Relaxed structures from a DFT study of a Si dangling bond (backed by three Si) near the interface of Al2O3 on Si(001)

They can include metastable forms and reference structures, such as a clean host or a free molecule. Learned potentials proposed many of the starting structures, and made any amorphous part.

A reaction's end (Al54H5O93Si104, charge -1), relaxed in r2SCAN:
256
Lattice="10.8885 0 0 0 10.8885 0 0.0498 0.3116 31.9149" pbc="T T T"
O 1.445 4.25 0.046
O 4.044 7.11 0.104
Si 8.373 2.589 0.549
Si 0.232 5.303 0.527
Si 5.112 5.933 0.526
Si 6.012 10.438 0.497
Si 7.748 8.777 0.642
Si 10.705 0.454 0.679
Si 2.565 3.2 0.69
Si 3.047 8.269 0.71
Si 6.875 1.349 1.844
Si 1.387 6.975 1.801
Si 6.813 6.985 1.836
Si 9.567 4.176 1.879
Si 9.506 9.712 1.884
Si 1.44 1.563 1.957
Si 4.113 4.353 1.975
Si 4.317 9.691 1.999
Si 2.855 0.174 3.235
Si 5.528 2.859 3.152
Si 8.215 5.608 3.166
Si 0.05 8.333 3.174
Si 0.019 2.873 3.323
Si 2.72 5.678 3.306
Si 8.221 0.155 3.351
Si 5.555 8.285 3.372
Si 6.87 4.236 4.549
Si 4.171 1.559 4.6
Si 1.397 4.268 4.642
Si 9.573 6.978 4.564
Si 1.434 9.693 4.555
Si 9.582 1.519 4.687
Si 4.119 6.976 4.673
Si 6.895 9.66 4.707
Si 0.093 0.149 5.969
Si 5.51 0.182 5.991
Si 2.789 2.902 5.967
Si 8.213 2.914 5.985
Si 0.04 5.637 5.975
Si 5.509 5.584 5.954
Si 8.265 8.307 6.017
Si 2.769 8.359 5.985
Si 1.438 1.527 7.337
Si 4.151 4.251 7.331
Si 9.581 4.27 7.346
Si 6.868 6.947 7.341
Si 1.418 6.99 7.346
Si 4.135 9.709 7.348
Si 9.63 9.691 7.346
Si 6.871 1.543 7.359
Si 2.784 0.171 8.716
Si 8.264 0.173 8.697
Si 0.062 2.892 8.693
Si 5.5 2.908 8.703
Si 2.8 5.62 8.689
Si 8.233 5.617 8.72
Si 5.511 8.336 8.693
Si 0.081 8.352 8.72
Si 1.432 4.258 10.044
Si 6.898 9.697 10.048
Si 4.153 1.535 10.052
Si 9.604 1.534 10.094
Si 6.872 4.253 10.07
Si 4.159 6.974 10.072
Si 9.595 7.007 10.062
Si 1.422 9.709 10.098
Si 5.564 0.207 11.383
Si 2.77 2.868 11.401
Si 8.208 2.889 11.442
Si 0.073 5.643 11.386
Si 5.56 5.64 11.44
Si 2.793 8.337 11.428
Si 8.247 8.353 11.45
Si 0.065 0.173 11.487
Si 4.193 4.204 12.695
Si 9.57 4.309 12.721
Si 4.211 9.729 12.691
Si 1.435 1.544 12.841
Si 1.409 6.982 12.787
Si 6.883 1.515 12.856
Si 6.93 6.993 12.853
Si 9.559 9.715 12.869
Si 2.842 5.554 13.992
Si 2.887 0.138 14.103
Si 10.855 2.944 14.085
Si 5.554 8.446 14.101
Si 5.494 2.898 14.169
Si 8.301 5.604 14.225
Si 0.038 8.332 14.197
Si 8.217 0.192 14.31
Si 1.454 4.235 15.332
Si 4.176 6.987 15.254
Si 1.451 9.756 15.428
Si 6.879 4.218 15.546
Si 4.128 1.552 15.571
Si 9.614 1.633 15.61
Si 9.615 6.979 15.682
Si 6.798 9.714 15.705
Si 2.138 2.344 16.546
Si 5.709 5.915 16.645
Si 2.678 8.138 16.601
Si 0.511 0.594 16.674
Si 0.522 5.822 16.745
Si 8.028 2.738 17.042
Si 7.98 8.121 17.025
Si 5.649 0.482 17.069
O 1.578 7.026 17.146
O 6.852 6.935 17.294
O 7.017 1.411 17.504
H 3.147 0.377 17.68
H 4.915 5.369 17.763
O 3.607 8.64 17.82
H 2.977 10.562 17.896
O 2.202 2.554 18.191
O 0.423 5.068 18.195
O 8.507 8.761 18.406
O 8.34 3.349 18.486
O 5.282 0.371 18.727
Al 1.527 0.79 19.062
Al 1.058 3.628 19.213
O 1.447 9.957 19.32
Al 7.035 0.881 19.409
Al 3.702 8.226 19.488
O 8.793 0.598 19.6
O 5.416 7.586 19.65
O 0.361 2.047 19.669
O 2.458 4.705 19.655
O 5.381 4.687 19.83
Al 1.129 6.036 19.764
O 7.906 5.585 19.869
Al 8.651 9.629 19.941
Al 7.666 3.752 20.142
Al 6.245 6.123 20.069
O 10.665 7.197 20.11
O 2.229 7.444 20.058
O 6.591 2.296 20.308
Al 4.399 0.223 20.363
O 2.84 1.04 20.383
Al 0.826 8.747 20.388
O 6.934 10.169 20.366
O 0.208 4.67 20.548
Al 9.858 1.586 20.609
Al 3.877 4.412 20.581
Al 9.11 6.595 20.712
O 4.276 9.414 20.67
O 10.142 9.602 20.851
Al 6.011 8.731 20.955
O 8.063 8.071 21.088
O 9.075 3.102 21.182
O 4.086 2.992 21.607
O 6.121 6.552 21.821
O 5.211 0.716 21.881
Al 2.721 1.87 21.95
Al 5.824 2.482 22.043
O 3.42 5.462 22.04
O 10.595 0.918 22.055
O 6.92 4.027 22.066
Al 10.43 4.393 22.136
O 1.36 9.186 22.14
O 9.074 5.662 22.251
O 1.475 3.112 22.358
Al 10.635 10.024 22.532
O 6.193 9.11 22.73
Al 4.662 6.439 22.771
O 7.344 1.643 22.907
Al 8.203 8.416 22.878
Al 6.652 10.907 22.868
Al 8.307 3.089 22.977
Al 2.166 4.617 22.976
O 0.713 5.581 23.048
Al 7.217 5.55 23.101
O 9.986 8.283 23.202
O 2.151 0.893 23.299
O 3.979 7.938 23.262
O 8.329 10.187 23.262
Al 2.42 8.726 23.411
Al 0.405 1.799 23.508
O 10.049 3.152 23.472
Al 10.897 6.962 23.94
O 5.276 2.722 23.956
O 5.481 5.564 24.03
O 7.651 7.131 23.964
O 7.932 4.323 24.325
Al 4.976 9.162 24.261
O 10.739 10.799 24.258
O 2.969 4.114 24.445
O 5.719 10.812 24.475
O 1.465 7.798 24.583
Al 4.739 4.187 24.707
O 3.187 9.739 24.709
Al 9.118 10.46 24.838
Al 2.133 0.421 25.053
Al 5.066 1.406 25.064
O 1.027 2.032 25.296
O 10.254 6.135 25.359
Al 8.864 5.047 25.59
Al 7.392 7.666 25.639
O 5.706 8.289 25.649
O 3.436 1.545 25.675
O 8.549 9.028 25.721
Al 2.314 3.119 25.846
O 8.551 0.593 26.19
Al 1.994 8.426 26.194
O 1.433 10.205 26.429
O 4.498 4.326 26.489
O 7.725 6.095 26.452
O 5.861 1.992 26.554
O 1.847 4.879 26.603
O 9.864 4.214 26.816
O 3.466 7.427 26.758
Al 0.274 5.738 26.915
Al 3.408 5.692 27.06
Al 7.344 1.357 27.17
O 0.792 7.512 27.188
Al 5.185 8.107 27.42
Al 8.224 9.741 27.374
O 2.747 2.86 27.715
Al 4.729 2.85 27.676
O 7.233 8.286 27.702
Al 0.406 10.858 27.728
Al 9.66 2.967 27.991
O 9.936 9.72 27.969
O 7.949 2.637 28.172
Al 7.609 6.586 28.174
O 7.047 10.88 28.221
O 10.611 1.514 28.329
O 5.643 6.527 28.254
O 4.675 9.414 28.393
O 9.423 6.895 28.55
Al 10.642 8.128 28.492
O 0.498 5.232 28.687
O 4.432 1.343 28.784
Al 1.897 4.193 28.8
O 3.317 5.264 28.84
Al 2.702 1.535 28.946
O 1.793 10.936 28.925
O 5.599 3.763 28.96
Al 5.452 10.743 29.125
O 7.952 5.217 29.292
Al 4.998 5.387 29.415
Al 7.283 3.627 29.53
Al 9.804 5.407 29.62
O 9.89 3.507 29.678
O 1.641 2.705 29.865
O 0.568 8.576 29.897
Al 10.854 2.08 30.17
Al 1.403 9.943 30.372
O 5.714 10.917 30.843
O 0.402 0.439 31.028
O 5.527 5.563 31.029
O 7.536 3.163 31.157
O 10.282 6.011 31.172
H 8.217 8.717 31.17
H 3.42 2.889 31.517
O 2.631 9.631 31.493
O 9.794 1.998 31.884

A reaction's end (Al54H5O93Si104, charge -1), relaxed in HSE06:
256
Lattice="10.8885 0 0 0 10.8885 0 0.0498 0.3116 31.9149" pbc="T T T"
O 1.406 4.215 0.101
O 4.003 7.086 0.132
Si 0.209 5.285 0.549
Si 5.081 5.919 0.537
Si 5.99 10.424 0.512
Si 8.362 2.579 0.554
Si 10.683 0.46 0.679
Si 2.53 3.174 0.733
Si 3.011 8.245 0.735
Si 7.716 8.763 0.672
Si 6.852 1.339 1.846
Si 1.357 6.953 1.829
Si 9.533 4.168 1.895
Si 6.773 6.973 1.856
Si 9.481 9.708 1.891
Si 1.401 1.546 1.995
Si 4.087 4.337 1.991
Si 4.287 9.676 2.008
Si 5.497 2.837 3.161
Si 8.174 5.593 3.178
Si 0.011 8.317 3.185
Si 2.82 0.15 3.25
Si 10.866 2.86 3.341
Si 2.689 5.655 3.324
Si 8.189 0.141 3.356
Si 5.516 8.27 3.385
Si 4.133 1.539 4.607
Si 6.83 4.219 4.557
Si 9.53 6.963 4.571
Si 1.394 9.673 4.565
Si 9.539 1.505 4.698
Si 1.359 4.249 4.656
Si 4.081 6.961 4.685
Si 6.859 9.646 4.711
Si 0.048 0.13 5.973
Si 5.466 0.16 5.994
Si 2.747 2.876 5.976
Si 8.169 2.898 5.99
Si 5.467 5.564 5.959
Si 10.883 5.618 5.979
Si 2.724 8.339 5.991
Si 8.219 8.288 6.023
Si 1.389 1.503 7.342
Si 4.108 4.23 7.331
Si 6.821 6.926 7.346
Si 1.372 6.969 7.344
Si 9.582 9.675 7.347
Si 6.824 1.526 7.352
Si 9.536 4.251 7.351
Si 4.088 9.688 7.351
Si 2.73 0.143 8.718
Si 8.211 0.161 8.688
Si 5.455 2.883 8.697
Si 10.9 2.868 8.696
Si 2.752 5.597 8.681
Si 8.182 5.593 8.724
Si 0.031 8.328 8.711
Si 5.457 8.31 8.694
Si 4.099 1.515 10.038
Si 1.385 4.24 10.036
Si 6.842 9.686 10.03
Si 9.543 1.515 10.094
Si 6.822 4.222 10.07
Si 4.104 6.942 10.071
Si 9.544 6.989 10.054
Si 1.365 9.676 10.097
Si 5.496 0.183 11.368
Si 2.731 2.857 11.386
Si 0.022 5.621 11.372
Si 5.502 5.601 11.433
Si 2.725 8.292 11.427
Si 8.193 8.349 11.421
Si 10.886 0.14 11.474
Si 8.151 2.863 11.455
Si 4.144 4.173 12.715
Si 9.52 4.306 12.716
Si 4.147 9.689 12.666
Si 1.382 1.521 12.788
Si 1.345 6.936 12.802
Si 6.877 6.982 12.797
Si 6.803 1.483 12.85
Si 9.487 9.695 12.866
Si 10.819 2.922 14.04
Si 2.779 5.504 14.02
Si 2.826 11.006 14.048
Si 5.494 8.393 14.06
Si 5.423 2.848 14.196
Si 8.251 5.647 14.192
Si 10.837 8.289 14.19
Si 8.091 11.014 14.3
Si 4.11 6.974 15.246
Si 1.392 4.177 15.372
Si 1.408 9.697 15.362
Si 9.45 1.656 15.497
Si 6.816 4.269 15.469
Si 4.085 1.427 15.567
Si 9.555 6.975 15.735
Si 6.68 9.635 15.691
Si 0.422 0.627 16.412
Si 2.149 2.273 16.558
Si 5.652 5.913 16.633
Si 2.632 8.134 16.605
H 9.464 4.373 16.839
Si 0.477 5.793 16.783
Si 8.417 3.313 16.882
Si 5.515 0.304 17.129
O 1.526 7.021 17.118
Si 7.883 8.132 17.079
O 6.797 6.892 17.349
O 6.867 1.165 17.411
H 4.867 5.306 17.725
H 0.117 0.304 17.831
O 3.553 8.655 17.795
O 2.221 2.358 18.221
O 0.494 5.051 18.256
O 8.1 3.147 18.51
O 8.328 8.828 18.465
O 4.891 11.046 18.621
Al 7.4 1.532 19.014
Al 1.704 0.854 19.327
Al 1.177 3.617 19.262
O 1.475 10.043 19.309
Al 3.705 8.35 19.481
O 8.79 0.649 19.627
O 2.606 4.688 19.566
O 5.412 7.673 19.62
O 0.404 2.056 19.693
O 5.541 4.713 19.846
O 7.946 5.636 19.832
Al 1.213 6.048 19.77
Al 6.294 6.244 19.98
O 2.243 7.501 20.016
Al 8.505 9.728 20.014
O 10.702 7.176 20.1
Al 7.483 3.874 20.24
O 6.524 2.296 20.304
Al 4.612 0.198 20.37
Al 0.815 8.789 20.36
O 3.011 1.044 20.488
Al 9.885 1.622 20.638
Al 3.989 4.439 20.575
O 0.429 4.635 20.636
Al 9.122 6.669 20.703
O 6.854 10.231 20.715
O 4.277 9.411 20.788
O 10.097 9.607 20.807
O 9.05 3.15 21.114
O 8.05 8.077 21.109
Al 5.979 8.673 21.081
O 4.197 3.077 21.647
O 6.097 6.614 21.768
O 5.099 0.781 22.016
O 10.643 0.905 22.029
O 3.428 5.491 21.999
Al 3.019 1.776 22.092
Al 5.866 2.477 22.087
O 6.943 4.051 22.07
Al 10.438 4.459 22.131
O 1.334 9.185 22.114
O 9.095 5.685 22.204
O 1.676 2.982 22.435
Al 10.594 10.011 22.519
Al 6.7 10.863 22.7
O 7.383 1.637 22.845
Al 4.655 6.47 22.759
O 6.234 9.04 22.85
Al 8.366 3.078 22.938
Al 2.211 4.576 22.944
Al 8.211 8.408 22.907
O 0.75 5.547 23.077
Al 7.242 5.558 23.108
O 9.998 8.248 23.181
O 8.394 10.187 23.207
O 2.24 0.756 23.322
O 3.979 7.965 23.27
Al 0.525 1.784 23.445
O 10.124 3.14 23.37
Al 2.433 8.797 23.393
Al 0.06 6.967 23.939
O 5.351 2.745 23.981
O 5.515 5.569 23.98
O 7.693 7.096 23.979
O 10.743 10.795 24.238
O 8.014 4.319 24.289
Al 5.021 9.167 24.298
O 3.023 4.169 24.453
O 5.777 10.81 24.456
O 1.489 7.833 24.558
Al 4.785 4.207 24.707
O 3.218 9.69 24.803
Al 9.125 10.478 24.812
Al 2.193 0.419 25.086
Al 5.145 1.399 25.056
O 1.103 2.032 25.251
O 10.299 6.14 25.361
O 3.506 1.559 25.65
Al 8.907 5.057 25.579
Al 7.418 7.66 25.649
O 5.735 8.267 25.671
O 8.552 9.039 25.68
Al 2.38 3.117 25.817
O 8.564 0.58 26.193
Al 2.064 8.456 26.157
O 7.756 6.08 26.446
O 1.464 10.233 26.444
O 4.549 4.341 26.485
O 5.908 1.993 26.562
O 1.881 4.856 26.641
O 9.896 4.214 26.806
O 3.506 7.418 26.762
Al 0.307 5.756 26.92
Al 3.447 5.691 27.054
Al 7.378 1.352 27.189
O 0.851 7.527 27.166
Al 8.252 9.749 27.34
Al 5.216 8.096 27.429
O 2.809 2.845 27.688
Al 4.773 2.851 27.671
O 7.292 8.278 27.681
Al 0.431 10.861 27.735
O 9.962 9.721 27.931
Al 9.691 2.978 27.99
O 7.987 2.636 28.179
Al 7.654 6.582 28.165
O 7.082 10.873 28.231
O 10.64 1.523 28.323
O 5.697 6.533 28.273
O 4.723 9.402 28.405
O 9.477 6.883 28.517
Al 10.677 8.136 28.453
Al 1.934 4.195 28.724
O 0.532 5.236 28.684
O 4.471 1.341 28.788
O 3.36 5.257 28.825
Al 2.742 1.541 28.935
O 1.815 10.954 28.942
O 5.642 3.767 28.957
Al 5.486 10.738 29.132
O 7.996 5.225 29.294
Al 5.032 5.385 29.413
Al 7.325 3.635 29.529
Al 9.847 5.412 29.615
O 9.922 3.51 29.678
O 1.678 2.725 29.824
O 0.561 8.613 29.868
Al 10.901 2.092 30.151
Al 1.403 9.959 30.377
O 5.715 10.901 30.856
O 0.414 0.467 31.038
O 5.51 5.563 31.042
O 7.543 3.171 31.159
O 10.293 6.006 31.179
H 8.186 8.695 31.206
O 2.587 9.608 31.53
H 3.365 2.841 31.561
O 9.781 1.999 31.897

A reaction's end (Al54H5O93Si104, charge -1), relaxed in HSE06:
256
Lattice="10.8885 0 0 0 10.8885 0 0.0498 0.3116 31.9149" pbc="T T T"
O 1.423 4.231 0.093
O 4.024 7.101 0.131
Si 0.217 5.291 0.547
Si 5.099 5.93 0.535
Si 6.004 10.427 0.513
Si 8.37 2.584 0.554
Si 10.697 0.465 0.683
Si 2.546 3.187 0.724
Si 3.026 8.255 0.733
Si 7.737 8.772 0.674
Si 1.374 6.96 1.824
Si 6.87 1.341 1.85
Si 9.551 4.17 1.898
Si 6.796 6.98 1.856
Si 9.501 9.716 1.897
Si 1.423 1.556 1.99
Si 4.108 4.344 1.986
Si 4.304 9.682 2.011
Si 5.523 2.849 3.161
Si 8.2 5.603 3.181
Si 0.039 8.329 3.187
Si 2.846 0.165 3.251
Si 10.892 2.869 3.344
Si 2.714 5.666 3.32
Si 8.214 0.151 3.361
Si 5.542 8.279 3.386
Si 4.165 1.551 4.61
Si 6.86 4.226 4.561
Si 9.563 6.971 4.573
Si 1.427 9.683 4.567
Si 9.57 1.512 4.704
Si 1.39 4.26 4.656
Si 4.111 6.967 4.687
Si 6.889 9.654 4.715
Si 0.087 0.14 5.979
Si 5.503 0.174 5.998
Si 2.783 2.891 5.977
Si 8.202 2.905 5.996
Si 0.033 5.631 5.983
Si 5.502 5.574 5.963
Si 8.257 8.3 6.025
Si 2.761 8.351 5.995
Si 1.432 1.516 7.345
Si 4.146 4.24 7.339
Si 6.863 6.935 7.347
Si 6.863 1.532 7.367
Si 9.575 4.26 7.35
Si 1.413 6.982 7.353
Si 4.13 9.699 7.354
Si 9.625 9.68 7.354
Si 2.78 0.161 8.722
Si 8.26 0.164 8.698
Si 0.055 2.882 8.696
Si 5.494 2.897 8.711
Si 2.797 5.611 8.691
Si 8.229 5.605 8.724
Si 0.078 8.341 8.727
Si 5.506 8.324 8.694
Si 1.427 4.25 10.041
Si 6.898 9.682 10.043
Si 4.147 1.525 10.058
Si 9.597 1.524 10.096
Si 6.871 4.24 10.076
Si 4.158 6.96 10.074
Si 9.597 6.987 10.064
Si 1.419 9.701 10.103
Si 5.567 0.195 11.377
Si 2.759 2.864 11.398
Si 8.208 2.877 11.45
Si 0.074 5.625 11.393
Si 5.56 5.626 11.443
Si 2.792 8.323 11.424
Si 8.248 8.335 11.438
Si 0.059 0.168 11.488
Si 4.184 4.193 12.695
Si 9.578 4.287 12.734
Si 4.217 9.713 12.677
Si 1.422 1.55 12.838
Si 1.413 6.969 12.787
Si 6.942 6.975 12.845
Si 6.881 1.497 12.857
Si 9.555 9.695 12.854
Si 2.846 5.548 14.001
Si 2.889 0.144 14.059
Si 10.851 2.927 14.123
Si 5.568 8.429 14.081
Si 5.478 2.876 14.162
Si 8.313 5.59 14.225
Si 0.041 8.326 14.182
Si 8.212 0.155 14.298
Si 4.2 6.984 15.248
Si 1.464 4.234 15.354
Si 1.471 9.764 15.377
Si 6.867 4.201 15.519
Si 4.116 1.511 15.56
Si 9.593 1.571 15.62
Si 9.634 6.975 15.675
Si 6.79 9.688 15.699
Si 2.166 2.331 16.552
Si 5.73 5.907 16.637
Si 2.736 8.21 16.561
Si 0.568 0.577 16.664
Si 0.584 5.884 16.747
Si 7.953 2.687 17.014
Si 7.995 8.112 17.013
Si 5.594 0.424 17.069
O 1.617 7.112 17.062
H 10.741 2.98 17.328
O 6.88 6.918 17.282
O 6.961 1.363 17.497
H 10.229 3.345 17.741
H 4.951 5.356 17.762
O 3.639 8.734 17.783
O 2.222 2.542 18.198
O 0.545 5.198 18.229
O 8.532 8.757 18.385
O 8.231 3.341 18.451
O 5.204 0.358 18.708
Al 1.537 0.797 19.087
Al 1.082 3.633 19.217
O 1.518 9.966 19.322
Al 7.019 0.877 19.395
Al 3.687 8.286 19.446
O 8.781 0.606 19.593
O 5.395 7.593 19.649
O 0.385 2.044 19.708
O 2.47 4.681 19.725
O 5.41 4.684 19.846
Al 1.149 6.042 19.8
O 7.908 5.59 19.871
Al 8.654 9.629 19.921
O 2.242 7.458 20.023
Al 7.607 3.755 20.134
Al 6.25 6.143 20.066
O 10.686 7.202 20.162
O 6.56 2.277 20.307
O 6.923 10.156 20.307
Al 4.394 0.23 20.365
O 2.85 1.059 20.393
Al 0.845 8.761 20.377
O 0.186 4.659 20.526
Al 9.851 1.586 20.608
Al 3.909 4.41 20.611
Al 9.115 6.598 20.714
O 4.271 9.424 20.671
O 10.158 9.625 20.821
Al 5.992 8.749 20.939
O 8.074 8.081 21.076
O 9.045 3.098 21.154
O 4.097 2.991 21.636
O 6.13 6.555 21.82
O 5.217 0.706 21.885
Al 2.724 1.879 21.957
O 10.569 0.919 22.063
Al 5.827 2.467 22.053
O 6.912 4.021 22.062
Al 10.43 4.399 22.122
O 3.438 5.465 22.06
O 1.357 9.181 22.136
O 9.073 5.661 22.248
O 1.484 3.117 22.369
Al 10.634 10.023 22.521
O 6.196 9.116 22.715
Al 4.678 6.449 22.777
O 7.34 1.644 22.91
Al 8.194 8.419 22.867
Al 6.648 10.909 22.882
Al 8.307 3.092 22.952
Al 2.172 4.622 22.979
O 0.719 5.588 23.024
Al 7.224 5.548 23.094
O 9.98 8.287 23.191
O 2.136 0.888 23.286
O 3.982 7.944 23.263
O 8.323 10.186 23.264
O 10.049 3.157 23.441
Al 2.418 8.723 23.406
Al 0.407 1.806 23.493
Al 10.895 6.963 23.923
O 5.279 2.72 23.97
O 5.49 5.562 24.029
O 7.65 7.134 23.956
O 7.945 4.324 24.311
Al 4.97 9.162 24.261
O 10.743 10.787 24.256
O 2.969 4.129 24.459
O 5.707 10.808 24.475
O 1.463 7.794 24.574
Al 4.743 4.188 24.705
O 3.174 9.733 24.704
Al 9.123 10.445 24.834
Al 2.11 0.413 25.039
Al 5.059 1.402 25.069
O 1.026 2.034 25.282
O 10.273 6.12 25.345
Al 8.873 5.048 25.576
Al 7.392 7.666 25.633
O 5.706 8.29 25.645
O 3.424 1.531 25.651
O 8.557 9.016 25.714
Al 2.33 3.097 25.835
O 8.531 0.565 26.19
Al 1.993 8.422 26.185
O 7.741 6.098 26.442
O 1.434 10.202 26.436
O 4.513 4.326 26.487
O 5.852 1.974 26.564
O 1.855 4.855 26.646
O 9.864 4.213 26.809
O 3.467 7.423 26.754
Al 0.273 5.734 26.913
Al 3.428 5.69 27.06
Al 7.34 1.345 27.177
O 0.791 7.507 27.178
Al 5.197 8.108 27.419
Al 8.225 9.743 27.358
O 2.779 2.843 27.697
Al 4.741 2.852 27.686
O 7.236 8.282 27.685
Al 0.413 10.852 27.739
Al 9.662 2.969 27.987
O 9.936 9.721 27.954
O 7.953 2.632 28.165
O 5.652 6.525 28.25
Al 7.619 6.585 28.163
O 7.053 10.874 28.233
O 10.616 1.516 28.323
O 4.692 9.409 28.399
Al 10.641 8.132 28.478
O 9.424 6.901 28.556
Al 1.902 4.199 28.735
O 0.493 5.234 28.682
O 4.442 1.344 28.805
O 3.332 5.256 28.831
Al 2.713 1.542 28.946
O 1.798 10.949 28.936
O 5.616 3.765 28.964
Al 5.46 10.738 29.139
O 7.962 5.217 29.283
Al 5.009 5.387 29.414
Al 7.302 3.626 29.53
Al 9.811 5.41 29.621
O 9.888 3.504 29.673
O 1.647 2.726 29.83
O 0.564 8.605 29.872
Al 10.871 2.09 30.158
Al 1.401 9.955 30.379
O 5.716 10.898 30.858
O 0.412 0.461 31.037
O 5.514 5.578 31.032
O 7.541 3.172 31.162
O 10.286 5.995 31.18
H 8.21 8.707 31.207
H 3.375 2.86 31.544
O 2.598 9.613 31.522
O 9.792 2.004 31.892
